Relaxed structures from a DFT study of Mg on Si's site next to interstitial Li in SiO2 (P3221)

They can include metastable forms and reference structures, such as a clean host or a free molecule. Learned potentials proposed many of the starting structures, and made any amorphous part.

A periodic cell (LiMgO96Si47, charge +1, net moment 2 μB), relaxed in HSE06:
145
Lattice="-12.4556 4.3147 0 -2.4911 -12.9442 0 7.4733 4.3147 10.9336" pbc="T T T"
Si -6.157 -10.674 0.003
Si -13.636 -6.345 0.038
Si -11.162 -2.066 0.005
Si -1.138 -2.067 0.032
O -2.243 -5.953 0.607
O -4.742 -10.392 0.726
O -12.211 -6.072 0.737
O -7.207 -6.116 0.672
O -9.747 -1.818 0.724
O -4.757 -1.785 0.72
O -12.168 2.421 0.74
O -7.231 2.518 0.682
O -9.704 -6.798 1.126
O -4.697 -6.778 1.124
O -12.248 -2.49 1.126
O -7.25 -2.549 1.061
O -2.256 -2.508 1.108
O -9.684 1.663 1.095
O -4.739 1.815 1.11
O -2.246 -11.109 1.17
Si -1.232 -6.479 1.74
Si -3.684 -10.874 1.839
Si -11.136 -6.588 1.827
Si -6.147 -6.558 1.804
Si -8.653 -2.291 1.812
Si -3.679 -2.257 1.82
Si -11.087 1.936 1.83
Si -6.172 2.067 1.807
O -1.881 -7.852 2.326
O -11.612 -7.985 2.456
O -6.604 -7.944 2.489
O -9.132 -3.66 2.525
O -4.161 -3.62 2.529
O -11.615 0.585 2.535
O -6.647 0.707 2.523
O -1.67 0.71 2.554
O -6.034 -5.416 2.942
O 1.537 -1.243 2.948
O -8.481 -1.144 2.931
O -6.037 3.241 2.903
O -3.589 -9.725 2.991
O -11.01 -5.472 3.001
O -1.11 -5.433 2.955
O -3.525 -1.116 2.96
Si -2.801 -8.435 3.489
Si -7.559 -8.627 3.599
Si -5.119 -4.29 3.642
Si -7.572 -0.014 3.631
Si -10.03 4.258 3.597
Si -0.12 -4.368 3.655
Si -10.054 -4.344 3.657
Si -2.611 0.003 3.653
O -8.465 -7.494 4.303
O -3.726 -7.435 4.315
O -6.073 -3.188 4.319
O 1.45 0.955 4.324
O -8.541 1.051 4.347
O -11.001 -3.241 4.352
O -1.049 -3.244 4.353
O -3.517 1.085 4.407
O -1.636 -8.813 4.631
O -9.033 3.603 4.698
O -4.163 3.609 4.724
O 0.778 -5.06 4.794
O -9.13 -5.017 4.803
O -4.194 -4.934 4.805
O -6.624 -0.673 4.759
O -1.617 -0.695 4.756
Si -8.557 -6.372 5.445
Li 0.113 0.202 5.447
Si -8.657 2.232 5.436
Si 1.301 -6.417 5.483
Si -3.712 -6.3 5.494
Si -1.237 -2.113 5.467
Si -6.177 -2.049 5.458
Si -3.69 2.276 5.49
Mg 1.429 2.44 5.454
O -7.143 -6.085 6.144
O -2.235 -6.132 6.109
O -9.749 -1.817 6.208
O -4.752 -1.828 6.174
O 0.183 -1.716 6.161
O -7.269 2.472 6.205
O -2.308 2.604 6.23
O 3.173 2.833 6.277
O 2.665 -2.504 6.514
O 0.23 -6.911 6.585
O -7.245 -2.505 6.576
O -2.291 -2.549 6.587
O 0.122 1.732 6.583
O -4.77 1.802 6.583
O -7.061 6.013 6.619
O -4.695 -6.782 6.669
Si -6.148 -6.555 7.329
Si -1.2 -6.605 7.261
Si -3.718 -2.295 7.315
Si -8.652 -2.248 7.307
Si 1.277 -2.239 7.264
Si -6.18 2.051 7.308
Si -1.238 2.059 7.324
Si 4.066 2.016 7.437
O -1.701 -7.989 7.926
O 3.317 0.698 7.926
O -4.19 -3.666 8.014
O -9.099 -3.623 8.03
O 0.754 -3.589 7.955
O -6.625 0.686 8.035
O -1.806 0.689 7.972
O -4.167 5.014 7.987
O 1.415 -1.053 8.345
O -1.06 -5.445 8.374
O 3.932 -5.404 8.42
O -3.587 -1.159 8.446
O -6.056 3.233 8.402
O -6.085 -5.412 8.463
O -1.084 3.18 8.481
O 4.123 3.107 8.595
Si -0.135 -4.331 9.088
Si -7.585 0.009 9.134
Si -2.657 -0.03 9.125
Si 2.352 0.039 9.062
Si -5.099 4.319 9.107
Si -0.127 4.309 9.101
Si 2.505 -8.609 9.213
Si -5.128 -4.317 9.159
O 1.459 1.179 9.748
O -1.035 5.464 9.75
O -1.065 -3.251 9.832
O 3.929 -3.184 9.812
O -6.034 5.441 9.804
O 1.492 -7.553 9.863
O -6.04 -3.186 9.853
O -3.591 1.05 9.869
O 0.844 -5.028 10.165
O -1.654 -0.711 10.192
O 3.267 -0.659 10.179
O -4.165 3.609 10.215
O 0.83 3.67 10.237
O -4.213 -5.013 10.288
O -6.675 -0.674 10.274
O 5.952 3.683 10.327
Si -1.173 -2.062 10.921
Si 3.794 -1.998 10.893
Si 1.303 2.287 10.916
Si -1.183 6.554 10.925

A periodic cell (LiMgO96Si47, net moment 1 μB), relaxed in HSE06:
145
Lattice="-12.4556 4.3147 0 -2.4911 -12.9442 0 7.4733 4.3147 10.9336" pbc="T T T"
Si -6.155 -10.665 0.032
Li -14.79 -8.433 0.049
Si -11.176 -2.102 0.005
Si -1.242 -2.104 0.003
O -2.265 -6.099 0.642
O -7.156 -6.078 0.692
O -9.773 -1.798 0.74
O -4.769 -1.835 0.715
O -7.257 2.473 0.728
O -12.273 2.583 0.701
O -4.775 -10.364 0.779
O -11.827 -5.832 0.768
O -12.237 -2.592 1.112
O -7.268 -2.5 1.096
O -2.299 -2.524 1.128
O -9.782 1.829 1.056
O -4.757 1.807 1.118
O -2.344 -11.28 1.198
O -9.563 -6.934 1.159
O -4.702 -6.815 1.155
Si -6.131 -6.569 1.845
Si -1.225 -6.605 1.765
Si -8.673 -2.234 1.83
Si -11.175 2.075 1.804
Si -6.17 2.051 1.834
Si -3.711 -10.903 1.886
Si -10.918 -6.606 1.934
Si -3.728 -2.291 1.855
O -1.714 -7.962 2.486
O -11.638 -7.931 2.451
O -6.652 -7.938 2.515
O 0.776 -3.596 2.494
O -1.836 0.696 2.55
O -4.187 -3.659 2.564
O -9.113 -3.608 2.556
O -6.623 0.685 2.552
O -1.06 -5.437 2.882
O -8.533 -1.073 2.94
O 1.403 -1.052 2.884
O -6.05 3.229 2.932
O -3.575 -9.764 3.033
O -6.056 -5.433 2.989
O -3.614 -1.155 2.988
O -10.856 -5.498 3.082
Si -7.578 -8.634 3.639
Si -2.621 -8.629 3.645
Si -0.13 -4.343 3.611
Si -10.109 4.361 3.587
Si -9.966 -4.299 3.728
Si -5.126 -4.325 3.699
Si -7.581 0.014 3.658
Si -2.686 -0.037 3.688
O -8.509 -7.518 4.347
O -3.538 -7.494 4.322
O -8.51 1.14 4.34
O 1.461 1.182 4.289
O -1.05 -3.254 4.358
O -10.955 -3.244 4.415
O -6.054 -3.21 4.399
O -3.623 1.027 4.447
O 0.84 -5.042 4.695
O -1.683 -0.732 4.747
O -4.148 3.598 4.739
O -9.183 3.663 4.69
O -1.651 -9.266 4.775
O -9.003 -4.971 4.822
O -4.207 -5.014 4.83
O -6.663 -0.689 4.774
Si -8.651 2.332 5.419
Si -8.609 -6.385 5.494
Si -3.679 -6.389 5.481
Si 1.329 -6.358 5.483
Si -1.182 -2.082 5.464
Si -6.172 -2.035 5.506
Si -3.709 2.244 5.499
Si 1.307 2.293 5.453
O -7.22 2.719 6.051
O -7.19 -6.187 6.211
O -2.253 -6.104 6.171
O -4.735 -1.765 6.184
O 0.243 -1.8 6.164
O -9.726 -1.743 6.213
O -2.284 2.486 6.208
O 2.717 2.532 6.198
O 0.222 1.776 6.527
O -4.71 -6.945 6.591
O 0.241 -6.817 6.579
O -7.237 -2.458 6.637
O -2.248 -2.539 6.582
O 2.756 -2.439 6.554
O -4.797 1.855 6.618
O -7.237 6.127 6.571
Si -6.263 2.137 7.218
Si -6.121 -6.673 7.316
Si -1.182 -6.556 7.285
Si -3.673 -2.278 7.287
Si -8.656 -2.181 7.349
Si 1.334 -2.232 7.277
Si -1.178 2.023 7.285
Si 3.803 2.066 7.297
O -6.936 0.792 7.747
O -4.175 -3.658 7.933
O -1.664 -7.915 8.002
O 3.321 -7.891 8.023
O 0.875 -3.617 7.965
O -1.631 0.651 8.004
O 3.323 0.71 8.018
O -4.166 4.917 8.007
O -5.958 -5.542 8.438
O -1.032 -5.388 8.385
O -3.507 -1.152 8.437
O 1.445 -1.081 8.405
O -6.129 3.216 8.415
O -1.003 3.177 8.399
O 3.969 3.215 8.424
O 3.89 -5.375 8.492
Si 2.393 -8.606 9.119
Si -5.067 -4.352 9.092
Si -0.064 -4.307 9.081
Si -2.576 -0.031 9.122
Si 2.353 0.039 9.125
Si -7.684 0.195 9.067
Si -5.133 4.262 9.116
Si -0.101 4.308 9.105
O 3.729 -3.002 9.652
O -0.983 -3.186 9.786
O -3.504 1.088 9.806
O 1.381 1.157 9.762
O -6.049 5.392 9.826
O -1.077 5.367 9.819
O 1.47 -7.542 9.879
O -6.025 -3.363 9.855
O -4.037 -5.026 10.154
O 0.84 -5.015 10.207
O -6.66 -0.168 10.185
O -4.225 3.57 10.249
O 5.867 3.631 10.228
O 0.845 3.66 10.239
O -1.663 -0.709 10.274
O 3.237 -0.567 10.33
Si -1.092 -2.061 10.925
Si 3.753 -1.992 10.904
Mg -6.17 -1.778 10.896
Si 1.283 2.272 10.922
Si -1.179 6.555 10.903

A periodic cell (LiMgO96Si47, charge -1), relaxed in HSE06:
145
Lattice="-12.4556 4.3147 0 -2.4911 -12.9442 0 7.4733 4.3147 10.9336" pbc="T T T"
Si -6.148 -10.7 0.021
Si -8.745 -6.199 0.019
Si -6.191 -2.072 0.003
Si -1.197 -2.071 0.005
O -4.655 -10.6 0.666
O -2.272 -6.139 0.684
O -12.164 -6.039 0.681
O -7.244 -6.018 0.651
O -9.766 -1.79 0.712
O -4.777 -1.796 0.726
O -7.226 2.441 0.701
O -12.227 2.457 0.719
O -2.153 -11.198 1.126
O -4.782 -6.807 1.104
O -12.247 -2.543 1.078
O -7.271 -2.525 1.114
O -2.283 -2.537 1.104
O -9.722 1.727 1.076
O -4.697 1.786 1.182
O -9.661 -6.592 1.318
Si -3.604 -10.989 1.8
Si -1.197 -6.579 1.813
Si -6.23 -6.527 1.778
Si -8.692 -2.255 1.822
Si -3.696 -2.256 1.826
Si -11.12 2.027 1.816
Si -6.144 2.039 1.824
Si -11.149 -6.462 1.87
O -11.655 -7.853 2.501
O -6.702 -7.895 2.49
O -1.695 -7.926 2.537
O -4.186 -3.611 2.543
O -1.569 0.601 2.541
O -9.197 -3.593 2.561
O 0.85 -3.614 2.594
O -6.61 0.676 2.552
O -3.514 -9.805 2.886
O -6.075 -5.39 2.922
O -1.046 -5.397 2.895
O -8.521 -1.092 2.931
O -3.538 -1.098 2.935
O 1.498 -1.092 2.887
O -6.058 3.22 2.926
O -11.156 -5.328 3.022
Si -2.637 -8.676 3.617
Si -7.601 -8.618 3.611
Si -7.564 -0.013 3.648
Si -2.577 -0.015 3.639
Si -10.049 4.337 3.611
Si -10.131 -4.276 3.685
Si -5.105 -4.335 3.653
Si -0.137 -4.31 3.668
O -3.679 -7.637 4.27
O -1.109 -3.213 4.338
O -3.502 1.128 4.296
O -8.528 -7.53 4.353
O -6.004 -3.251 4.439
O -11.032 -3.17 4.414
O -8.486 1.097 4.361
O 1.446 1.063 4.38
O -1.702 -9.359 4.738
O -4.148 -5.085 4.705
O -4.155 3.627 4.717
O -9.039 3.65 4.664
O -9.169 -5.006 4.76
O 0.743 -5.01 4.819
O -6.634 -0.724 4.762
O -1.693 -0.698 4.791
Si -3.699 -6.472 5.393
Si -8.6 2.305 5.426
Si -3.653 2.27 5.424
Si -8.671 -6.369 5.456
Si -6.144 -2.059 5.516
Si -1.184 -2.064 5.477
Si 1.289 2.243 5.474
Si 1.234 -6.359 5.552
O -2.225 -6.337 5.983
O 0.27 -1.807 6.097
O -7.167 2.546 6.131
O -7.254 -6.097 6.175
O -9.772 -1.768 6.225
O -4.74 -1.776 6.248
O -2.241 2.526 6.152
O 2.712 2.527 6.175
O -4.764 -6.861 6.545
O -4.714 1.788 6.547
O -7.25 -2.469 6.627
O -2.237 -2.492 6.617
O 2.796 -2.382 6.558
O 0.224 1.779 6.594
O -7.249 6.1 6.563
O 0.207 -6.874 6.664
Si 1.325 -2.264 7.245
Si -1.304 -6.723 7.281
Si -6.165 -6.564 7.272
Si -8.685 -2.232 7.308
Si -1.213 2.006 7.29
Si -6.124 2.078 7.261
Si 3.792 2.067 7.279
Si -3.643 -2.246 7.354
O -1.769 -8.207 7.805
O 0.988 -3.629 7.937
O -1.719 0.623 7.938
O -4.13 -3.639 7.989
O -6.635 0.727 7.995
O 3.316 0.714 7.998
O -4.161 5.027 8.001
O 3.318 -7.883 8.067
O 1.408 -1.047 8.328
O -1.451 -5.704 8.44
O -6.012 -5.406 8.38
O 3.886 -5.337 8.408
O -5.997 3.215 8.394
O 3.965 3.217 8.388
O -3.559 -1.106 8.494
O -1.135 3.085 8.485
Si 2.367 -8.628 9.147
Si -5.043 -4.34 9.107
Mg -0.412 -4.318 9.11
Li 2.221 -4.313 9.115
Si -7.529 0.01 9.112
Si 2.357 -0.005 9.076
Si -2.638 0.052 9.145
Si -0.142 4.226 9.06
Si -5.099 4.341 9.115
O -3.61 1.226 9.703
O 3.893 -3.275 9.835
O -5.967 -3.221 9.814
O -1.406 -2.912 9.801
O 1.444 1.076 9.84
O -6.074 5.427 9.792
O -1.048 5.355 9.771
O 1.384 -7.602 9.872
O -4.162 -5.066 10.234
O -6.631 -0.722 10.211
O 3.315 -0.735 10.159
O 0.814 3.592 10.203
O 5.821 3.619 10.243
O 0.986 -5.015 10.278
O -4.198 3.691 10.282
O -1.758 -0.412 10.408
Si -6.099 -2.074 10.93
Si 3.769 -2.061 10.932
Si -3.706 2.289 10.912
Si -1.159 6.504 10.895

A periodic cell (LiMgO96Si47, charge +1, net moment 2 μB), relaxed in DD-r2SCAN (41.7% exact exchange):
145
Lattice="-12.2604 4.2471 0 -2.4521 -12.7414 0 7.3562 4.2471 10.7833" pbc="T T T"
Si -6.049 -10.485 0.012
Si -13.412 -6.225 0.033
Si -10.986 -2.016 0.001
Si -1.107 -2.013 0.03
O -7.058 -6.018 0.628
O -2.171 -5.861 0.564
O -7.069 2.478 0.638
O -4.624 -10.224 0.693
O -11.976 -5.977 0.689
O -9.558 -1.795 0.674
O -4.636 -1.757 0.672
O -11.927 2.379 0.684
O -4.588 -6.674 1.142
O -12.022 -2.465 1.141
O -7.094 -2.5 1.092
O -2.172 -2.476 1.133
O -9.482 1.63 1.115
O -4.618 1.776 1.141
O -2.168 -10.932 1.186
O -9.511 -6.706 1.151
Si -1.21 -6.411 1.711
Si -3.611 -10.727 1.821
Si -10.954 -6.513 1.802
Si -6.046 -6.476 1.78
Si -8.515 -2.275 1.789
Si -3.608 -2.248 1.795
Si -10.902 1.873 1.801
Si -6.063 2.005 1.786
O -1.877 -7.773 2.255
O -11.461 -7.906 2.385
O -6.528 -7.859 2.424
O -6.569 0.644 2.449
O -9.015 -3.645 2.456
O -4.119 -3.608 2.457
O -11.464 0.524 2.455
O -1.663 0.656 2.489
O -5.972 -5.367 2.935
O -1.123 -5.401 2.945
O 1.485 -1.276 2.945
O -8.394 -1.16 2.93
O -5.965 3.14 2.909
O -3.551 -9.611 2.993
O -10.865 -5.432 2.997
O -3.497 -1.141 2.954
Si -2.787 -8.302 3.431
Si -9.919 4.191 3.539
Si -7.466 -8.498 3.557
Si -9.924 -4.284 3.606
Si -0.15 -4.311 3.597
Si -5.069 -4.223 3.591
Si -7.492 -0.013 3.581
Si -2.597 -0.004 3.606
O -8.361 -7.35 4.218
O -3.687 -7.284 4.23
O -1.068 -3.171 4.25
O -6.004 -3.096 4.221
O 1.361 0.976 4.2
O -8.438 1.092 4.237
O -10.861 -3.166 4.259
O -3.491 1.099 4.314
O -1.611 -8.642 4.584
O -1.617 -0.661 4.727
O -6.564 -0.623 4.735
O -8.946 3.603 4.683
O -4.109 3.593 4.701
O -9.01 -4.908 4.768
O 0.745 -4.947 4.755
O -4.157 -4.818 4.773
Si -8.418 -6.258 5.375
Si 1.288 -6.301 5.405
Si -3.65 -6.181 5.418
Si -1.215 -2.08 5.39
Si -6.075 -1.995 5.383
Li 0.109 0.197 5.377
Si -8.514 2.229 5.359
Si -3.612 2.259 5.42
Mg 1.404 2.402 5.378
O -6.994 -5.99 6.03
O -2.171 -6.028 5.999
O 0.218 -1.712 6.04
O -9.555 -1.795 6.084
O -4.637 -1.794 6.05
O -7.102 2.445 6.062
O -2.204 2.546 6.101
O 3.145 2.803 6.18
O 0.259 -6.803 6.525
O -7.087 -2.476 6.524
O -2.219 -2.529 6.532
O 2.676 -2.469 6.47
O -4.642 1.782 6.543
O -4.587 -6.684 6.606
O 0.182 1.671 6.558
O -6.918 5.918 6.561
Si -6.046 -6.481 7.228
Si -1.178 -6.521 7.163
Si -3.657 -2.288 7.212
Si -8.508 -2.244 7.207
Si 1.268 -2.235 7.166
Si -6.075 2.001 7.201
Si -1.197 1.991 7.234
Si 4.011 1.962 7.353
O -1.703 -7.907 7.777
O 0.727 -3.583 7.817
O -1.803 0.629 7.828
O 3.235 0.657 7.787
O -4.127 4.887 7.839
O -4.16 -3.653 7.865
O -8.981 -3.618 7.883
O -6.561 0.637 7.873
O -1.072 -5.401 8.301
O 3.84 -5.367 8.342
O 1.359 -1.077 8.264
O -6.001 3.146 8.321
O -6.019 -5.378 8.385
O -3.562 -1.187 8.364
O -1.095 3.089 8.401
O 4.029 3.025 8.518
Si 2.278 0.039 8.937
Si -5.079 -4.258 9.034
Si -0.162 -4.266 8.969
Si -7.497 0.006 9.003
Si -2.654 -0.034 9
Si -0.152 4.238 8.974
Si -5.054 4.25 8.981
Si 2.437 -8.478 9.09
O 3.837 -3.103 9.641
O 1.399 1.191 9.588
O -5.971 5.398 9.628
O -1.043 5.41 9.582
O 1.447 -7.392 9.693
O -1.08 -3.156 9.655
O -5.975 -3.109 9.686
O -3.575 1.075 9.684
O 0.798 -4.907 10.078
O -1.669 -0.658 10.099
O 3.189 -0.611 10.071
O -4.134 3.593 10.113
O 0.799 3.65 10.124
O -4.164 -4.902 10.178
O -6.584 -0.625 10.153
O 5.837 3.667 10.225
Si 3.74 -1.947 10.741
Si -1.151 -2.009 10.774
Si 1.292 2.272 10.769
Si -1.15 6.469 10.775

A periodic cell (LiMgO96Si47, net moment 1 μB), relaxed in DD-r2SCAN (41.7% exact exchange):
145
Lattice="-12.2604 4.2471 0 -2.4521 -12.7414 0 7.3562 4.2471 10.7833" pbc="T T T"
Si -6.044 -10.484 0.035
Li -14.566 -8.298 0.038
O -2.203 -5.989 0.606
O -4.642 -10.22 0.727
O -7.011 -5.99 0.652
O -11.619 -5.724 0.746
O -9.577 -1.784 0.686
O -4.655 -1.801 0.66
O -7.095 2.444 0.66
O -12.043 2.522 0.654
O -12.014 -2.555 1.119
O -7.108 -2.476 1.119
O -2.228 -2.51 1.137
O -9.579 1.791 1.081
O -4.636 1.778 1.148
O -2.248 -11.12 1.225
O -9.391 -6.824 1.169
O -4.597 -6.722 1.163
Si -1.204 -6.527 1.735
Si -6.031 -6.499 1.817
Si -3.665 -2.285 1.819
Si -8.529 -2.238 1.803
Si -10.99 2.009 1.778
Si -6.071 1.997 1.8
Si -3.63 -10.765 1.862
Si -10.745 -6.525 1.924
O -6.575 -7.865 2.443
O -1.712 -7.885 2.411
O -11.487 -7.841 2.386
O 0.747 -3.593 2.425
O -8.997 -3.611 2.481
O -4.159 -3.646 2.485
O -6.565 0.632 2.462
O -1.816 0.631 2.471
O -1.071 -5.4 2.879
O -8.432 -1.112 2.936
O 1.352 -1.082 2.879
O -5.997 3.137 2.924
O -3.545 -9.655 3.025
O -5.989 -5.399 2.982
O -3.581 -1.182 2.969
O -10.718 -5.452 3.086
Si -9.985 4.287 3.538
Si -7.499 -8.503 3.586
Si -2.606 -8.501 3.589
Si -5.076 -4.267 3.645
Si -0.161 -4.281 3.562
Si -7.498 0.005 3.599
Si -2.674 -0.04 3.626
Si -9.841 -4.238 3.68
O -8.413 -7.36 4.241
O -3.508 -7.346 4.221
O -1.071 -3.161 4.246
O -8.413 1.147 4.239
O 1.401 1.188 4.205
O -10.805 -3.149 4.315
O -5.989 -3.134 4.305
O -3.6 1.058 4.32
O -1.646 -9.089 4.737
O 0.788 -4.919 4.682
O -1.697 -0.68 4.724
O -6.575 -0.64 4.728
O -9.06 3.64 4.659
O -4.125 3.582 4.716
O -8.887 -4.853 4.799
O -4.159 -4.904 4.79
Si -8.514 2.305 5.341
Si -8.464 -6.268 5.415
Si -3.606 -6.273 5.399
Si 1.318 -6.236 5.413
Si -6.067 -1.984 5.424
Si -1.164 -2.033 5.383
Si -3.651 2.222 5.414
Si 1.296 2.274 5.379
O -7.073 2.651 5.941
O -2.169 -6.014 6.045
O 0.271 -1.777 6.038
O -7.027 -6.102 6.076
O -9.531 -1.707 6.1
O -4.62 -1.74 6.061
O -2.215 2.438 6.078
O 2.721 2.489 6.073
O -4.586 -6.847 6.528
O 0.285 -6.722 6.533
O -2.175 -2.517 6.523
O 2.744 -2.41 6.495
O 0.26 1.754 6.481
O -7.076 6.017 6.521
O -7.083 -2.418 6.577
O -4.687 1.795 6.552
Si -6.156 2.058 7.117
Si -6.012 -6.607 7.205
Si -1.153 -6.487 7.185
Si -3.61 -2.277 7.183
Si 1.312 -2.224 7.174
Si -1.159 1.967 7.183
Si 3.755 2.004 7.195
Si -8.51 -2.169 7.253
O -6.84 0.722 7.618
O -1.665 -7.848 7.847
O -4.141 -3.654 7.779
O 0.828 -3.605 7.822
O -4.125 4.782 7.844
O 3.245 -7.808 7.877
O -1.635 0.593 7.853
O 3.244 0.65 7.868
O -1.045 -5.358 8.313
O 1.381 -1.102 8.318
O -6.056 3.107 8.326
O -1.037 3.089 8.319
O 3.88 3.12 8.342
O -5.891 -5.516 8.354
O 3.806 -5.33 8.417
O -3.48 -1.19 8.358
Si -7.59 0.184 8.948
Si 2.328 -8.479 8.993
Si -5.037 -4.289 8.952
Si -0.095 -4.25 8.96
Si -2.565 -0.042 8.991
Si 2.282 0.032 8.993
Si -5.079 4.181 8.978
Si -0.141 4.237 8.974
O 3.646 -2.929 9.492
O -6.004 -3.277 9.64
O -1.002 -3.112 9.622
O -3.482 1.095 9.629
O 1.333 1.173 9.59
O -5.983 5.331 9.639
O -1.09 5.337 9.63
O 1.415 -7.395 9.709
O -4.031 -4.892 10.063
O 0.807 -4.9 10.106
O -6.582 -0.129 10.079
O -4.176 3.548 10.133
O 0.785 3.635 10.134
O 5.751 3.597 10.118
O -1.658 -0.667 10.16
O 3.155 -0.534 10.211
Mg -6.072 -1.744 10.731
Si -1.156 6.482 10.746
Si -1.074 -2.016 10.775
Si 3.697 -1.946 10.752
Si -3.637 2.19 10.78
Si 6.139 2.175 10.778
Si 1.267 2.253 10.769

A periodic cell (LiMgO96Si47, charge -1), relaxed in DD-r2SCAN (41.7% exact exchange):
145
Lattice="-12.2604 4.2471 0 -2.4521 -12.7414 0 7.3562 4.2471 10.7833" pbc="T T T"
Si -6.037 -10.495 0.033
Si -13.345 -6.269 0.008
Si -8.588 -6.079 0.012
Si -6.074 -2.018 0.001
Si -1.159 -2.009 0.013
O -4.533 -10.41 0.62
O -2.188 -6.044 0.637
O -7.086 -5.92 0.605
O -11.924 -5.949 0.65
O -4.645 -1.775 0.674
O -9.562 -1.746 0.674
O -11.98 2.438 0.673
O -7.056 2.4 0.66
O -4.663 -6.702 1.125
O -12.003 -2.503 1.103
O -7.106 -2.482 1.137
O -2.188 -2.497 1.138
O -9.515 1.7 1.1
O -2.076 -11.018 1.157
O -4.568 1.762 1.214
O -9.461 -6.503 1.315
Si -3.538 -10.831 1.78
Si -1.163 -6.5 1.787
Si -10.946 -6.392 1.844
Si -6.12 -6.446 1.753
Si -8.538 -2.235 1.802
Si -3.619 -2.247 1.805
Si -10.927 1.978 1.792
Si -6.026 1.985 1.809
O -11.467 -7.781 2.433
O -6.622 -7.806 2.425
O -1.687 -7.85 2.459
O -9.07 -3.569 2.497
O -4.133 -3.603 2.469
O 0.81 -3.596 2.514
O -6.513 0.622 2.49
O -1.583 0.555 2.462
O -3.489 -9.691 2.898
O -1.059 -5.354 2.894
O -6.005 -5.342 2.917
O -8.405 -1.107 2.935
O -3.512 -1.124 2.939
O 1.462 -1.114 2.893
O -5.985 3.132 2.931
O -10.98 -5.295 3.013
Si -7.506 -8.48 3.571
Si -2.618 -8.537 3.57
Si -5.05 -4.265 3.604
Si -9.99 -4.208 3.639
Si -0.16 -4.243 3.615
Si -7.466 -0.005 3.607
Si -2.565 -0.015 3.59
Si -9.905 4.273 3.566
O -3.631 -7.465 4.182
O -1.112 -3.125 4.247
O -3.473 1.144 4.212
O -8.42 -7.373 4.272
O -10.892 -3.088 4.319
O -5.933 -3.145 4.328
O -8.375 1.135 4.258
O 1.408 1.102 4.272
O -1.693 -9.163 4.714
O -4.111 -4.958 4.692
O -9.038 -4.88 4.741
O -8.923 3.647 4.661
O -4.101 3.613 4.691
O 0.718 -4.891 4.781
O -6.558 -0.659 4.754
O -1.677 -0.643 4.755
Si -3.622 -6.342 5.328
Si -8.515 -6.241 5.393
Si -6.034 -2.001 5.443
Si -1.149 -2.006 5.4
Si 1.29 2.238 5.399
Si -8.45 2.295 5.361
Si -3.575 2.259 5.356
Si 1.228 -6.236 5.476
O -2.145 -6.219 5.882
O 0.315 -1.774 5.977
O -7.006 2.507 6.02
O -2.149 2.486 6.035
O -7.082 -5.996 6.057
O -9.571 -1.744 6.1
O -4.618 -1.745 6.127
O 2.724 2.5 6.056
O -4.633 -6.762 6.499
O 2.801 -2.358 6.513
O 0.277 1.743 6.537
O -4.586 1.771 6.503
O -7.08 6.02 6.53
O 0.247 -6.76 6.609
O -7.089 -2.445 6.572
O -2.153 -2.448 6.56
Si 1.316 -2.259 7.141
Si -1.266 -6.629 7.185
Si -6.047 -6.485 7.179
Si -8.533 -2.224 7.207
Si -6.01 2.027 7.17
Si -1.167 1.955 7.19
Si 3.746 2.019 7.188
Si -3.568 -2.222 7.258
O -1.748 -8.103 7.675
O 0.953 -3.63 7.779
O -1.698 0.583 7.808
O 3.237 0.66 7.843
O 3.24 -7.807 7.918
O -4.082 -3.607 7.856
O -6.537 0.673 7.855
O -4.117 4.906 7.856
O -5.931 -5.362 8.309
O 3.813 -5.296 8.326
O 1.367 -1.089 8.257
O -5.934 3.13 8.324
O 3.865 3.127 8.331
O -1.45 -5.647 8.357
O -3.529 -1.103 8.404
O -1.121 3.008 8.394
Si 2.295 -0.01 8.949
Si -0.152 4.166 8.937
Si 2.3 -8.488 9.03
Si -4.98 -4.27 8.991
Mg -0.43 -4.247 8.986
Li 2.174 -4.246 8.99
Si -7.424 0.005 8.99
Si -2.612 0.057 9.021
Si -5.043 4.275 8.995
O -3.563 1.244 9.549
O -1.4 -2.819 9.626
O -1.058 5.301 9.608
O -5.994 5.388 9.63
O 1.345 -7.422 9.704
O 3.814 -3.19 9.665
O -5.898 -3.14 9.659
O 1.394 1.096 9.663
O -4.101 -4.946 10.133
O -6.538 -0.672 10.116
O 3.247 -0.681 10.057
O 0.792 3.579 10.096
O 5.702 3.608 10.149
O 0.951 -4.875 10.188
O -4.15 3.671 10.176
O -1.741 -0.37 10.291
Si -1.118 6.422 10.747
Si 3.725 -2.01 10.782
Si -3.628 2.279 10.768
